Simulation summary

* 3C-carborundum: DFT-PBEsol relative energy E_rel (reference: P63mc structure) 0.31 meV atom⁻¹
* 15R-ZnS (R3m): PBEsol+U (remark: doubtful: it includes the strain energy of another functional's geometry) relative energy E_rel (reference: P63mc structure) 0.29 meV atom⁻¹